{"compound": "Nb2STe2Se", "system": "2D slab", "method": "r²SCAN+rVV10", "remark": "doubtful: it includes the strain energy of another functional's geometry", "alloy formation energy referenced to the corresponding Nb2SSe3 and Nb2STe3 sheets [meV/atom]": -6.032}